Computed values

Crystal, Symmetry, Method, Result
Rb2LiCrI6, P-3m1, r2SCAN+rVV10, theoretical electronic band gap 1.3 eV
CsKNaSb, F-43m, r2SCAN, magnetic moment 0.0 Bohr magnetons per atom